Simulation summary

We ran PET-OMAD-S (machine-learned potential) on Ta [Im-3m] (at 8 GPa) and found that its vL (polycrystal) is 3.718 km/s, its transverse sound velocity vt of the polycrystalline aggregate is 1.300 km/s and its Debye characteristic temperature from elastic data is 171.3 K. As measured, Ta (Im-3m) at ambient pressure has a longitudinal speed of sound of 4.1 km/s (polycrystal, 293 K), a transverse speed of sound of 2.03 km/s and a Debye temperature of 240 K (low-temperature value). We ran PET-OMAD-S (machine-learned potential) on L12 NbIr3 and found that its vL (polycrystal) is 5.428 km/s, its transverse sound velocity vt of the polycrystalline aggregate is 3.174 km/s and its Debye characteristic temperature from elastic data is 428.3 K. We ran PBEsol on Ti2AlB6 [R-3m] and found that its vL (polycrystal) is 11.37 km/s, its transverse sound velocity vt of the polycrystalline aggregate is 7.289 km/s and its Debye characteristic temperature from elastic data is 1174 K. We ran PBEsol on ordered Sr0.25Ca0.75 [Pm-3m] and found that its vL (polycrystal) is 3.602 km/s, its transverse sound velocity vt of the polycrystalline aggregate is 1.928 km/s and its Debye characteristic temperature from elastic data is 182.7 K. We ran PET-OMAD-S (machine-learned potential) on purple plague (AuAl2) [Fm-3m] and found that its vL (polycrystal) is 4.414 km/s, its transverse sound velocity vt of the polycrystalline aggregate is 2.171 km/s and its Debye characteristic temperature from elastic data is 276.7 K. Experimentally, it has a Debye temperature of 192 K (from 197Au recoil-free fraction, Mössbauer recoil-free fraction). When ordered Sn0.375Si0.625 [P-43m] is calculated with PET-OMAD-S (machine-learned potential), the vL (polycrystal) is 5.056 km/s, the transverse sound velocity vt of the polycrystalline aggregate is 2.744 km/s and the Debye characteristic temperature from elastic data is 311.9 K. We ran PBEsol on rutile-type SiO2 (uniaxial [100] strain of +2%) and found that its vL (polycrystal) is 11.49 km/s, its transverse sound velocity vt of the polycrystalline aggregate is 7.048 km/s and its Debye characteristic temperature from elastic data is 1164 K. Experimentally, unstrained SiO2 (stishovite, P42/mnm) has a longitudinal speed of sound of 11.771 km/s (single crystal, 298 K, Hill average from single-crystal constants, Brillouin scattering), a transverse speed of sound of 7.36 km/s (298 K, isotropic average from elastic moduli) and a Debye temperature of 1152 K (298 K). When Heusler LuPd2In [Fm-3m] is calculated with PET-OMAD-S (machine-learned potential), the vL (polycrystal) is 3.693 km/s, the transverse sound velocity vt of the polycrystalline aggregate is 1.655 km/s and the Debye characteristic temperature from elastic data is 211.5 K. We ran PBEsol on zinc-blende AlSb (biaxially strained by +3% in the (110) plane) and found that its vL (polycrystal) is 4.489 km/s, its transverse sound velocity vt of the polycrystalline aggregate is 2.646 km/s and its Debye characteristic temperature from elastic data is 279.7 K. In the lab, unstrained AlSb (F-43m) shows a longitudinal speed of sound of 4.85 km/s (298 K), a transverse speed of sound of 2.84 km/s and a Debye temperature of 292 K. We ran PBEsol on HgTe [F-43m] (at 6 GPa) and found that its vL (polycrystal) is 3.123 km/s, its transverse sound velocity vt of the polycrystalline aggregate is 1.116 km/s and its Debye characteristic temperature from elastic data is 120.1 K. As measured, HgTe (F-43m) at ambient pressure has a longitudinal speed of sound of 2.76 km/s (298 K). As measured, HgTe (sphalerite, F-43m) at ambient pressure has a Debye temperature of 142 K (0 K). When B1 HfN is calculated with PET-OMAD-S (machine-learned potential), the vL (polycrystal) is 5.822 km/s, the transverse sound velocity vt of the polycrystalline aggregate is 3.369 km/s and the Debye characteristic temperature from elastic data is 495.1 K. In the lab, it shows a Debye temperature of 421 K (B1, calorimetric, computed per mole of metal atoms, not per mole of all atoms, low-temperature specific heat). We ran PBEsol on MoSi2-type OsAl2 (biaxially strained by +0.5% in the (110) plane) and found that its vL (polycrystal) is 6.321 km/s, its transverse sound velocity vt of the polycrystalline aggregate is 3.881 km/s and its Debye characteristic temperature from elastic data is 530.9 K. We ran PBEsol on cubic BP (uniaxial [111] strain of +1.5%) and found that its vL (polycrystal) is 11.26 km/s, its transverse sound velocity vt of the polycrystalline aggregate is 7.364 km/s and its Debye characteristic temperature from elastic data is 1059 K. When unstrained BP (F-43m) is measured, the Debye temperature is 985 K. When Ga2AlP2As [Cm] is calculated with PBEsol, the vL (polycrystal) is 5.995 km/s, the transverse sound velocity vt of the polycrystalline aggregate is 3.448 km/s and the Debye characteristic temperature from elastic data is 413.0 K. When rock-salt ScAs [Fm-3m] (under 5 GPa pressure) is calculated with PET-OMAD-S (machine-learned potential), the vL (polycrystal) is 5.780 km/s, the transverse sound velocity vt of the polycrystalline aggregate is 3.240 km/s and the Debye characteristic temperature from elastic data is 403.6 K. We ran PBEsol on Ca3NSb [Pm-3m] and found that its vL (polycrystal) is 5.906 km/s, its transverse sound velocity vt of the polycrystalline aggregate is 3.730 km/s and its Debye characteristic temperature from elastic data is 434.3 K. We ran PBEsol on K4HF3 [Pm-3m] and found that its vL (polycrystal) is 4.669 km/s, its transverse sound velocity vt of the polycrystalline aggregate is 2.666 km/s and its Debye characteristic temperature from elastic data is 330.6 K. We ran PET-OMAD-S (machine-learned potential) on Cu [Fm-3m] (under 4.5 GPa pressure) and found that its vL (polycrystal) is 5.117 km/s, its transverse sound velocity vt of the polycrystalline aggregate is 2.456 km/s and its Debye characteristic temperature from elastic data is 369.6 K. In the lab, Cu (Fm-3m) at ambient pressure shows a longitudinal speed of sound of 4700 m/s (mean value), a transverse speed of sound of 2.27 km/s (approximate) and a Debye temperature of 343 K (low-temperature value). When InAlP2 [P3m1] (+1.6% biaxial strain in the (0001) plane) is calculated with PBEsol, the vL (polycrystal) is 5.684 km/s, the transverse sound velocity vt of the polycrystalline aggregate is 3.179 km/s and the Debye characteristic temperature from elastic data is 368.6 K. We ran PBEsol on AlIn3P4 [P-43m] and found that its vL (polycrystal) is 5.264 km/s, its transverse sound velocity vt of the polycrystalline aggregate is 2.867 km/s and its Debye characteristic temperature from elastic data is 330.0 K. We ran LDA on TiV2B6 [R-3m] and found that its vL (polycrystal) is 11.38 km/s, its transverse sound velocity vt of the polycrystalline aggregate is 7.285 km/s and its Debye characteristic temperature from elastic data is 1205 K. When NaCl-type BaSe is calculated with PET-OMAD-S (machine-learned potential), the vL (polycrystal) is 3.617 km/s, the transverse sound velocity vt of the polycrystalline aggregate is 2.012 km/s and the Debye characteristic temperature from elastic data is 203.3 K. We ran PBEsol on antifluorite Na2Te (uniaxial [001] strain of -2%) and found that its vL (polycrystal) is 3.441 km/s, its transverse sound velocity vt of the polycrystalline aggregate is 1.934 km/s and its Debye characteristic temperature from elastic data is 202.8 K. When w-BN [P63mc] (under +1.5% shear between [1-100] and [0001]) is calculated with PBEsol, the vL (polycrystal) is 16.09 km/s, the transverse sound velocity vt of the polycrystalline aggregate is 10.56 km/s and the Debye characteristic temperature from elastic data is 1908 K. In experiments on unstrained BN (w-BN (wurtzite), P63mc), the Debye temperature is 1460 K. In experiments on unstrained BN (wurtzite, P63mc), the longitudinal speed of sound is 16000 m/s (orientational average, inelastic X-ray scattering) and the transverse speed of sound is 11450 m/s (orientational average, inelastic X-ray scattering).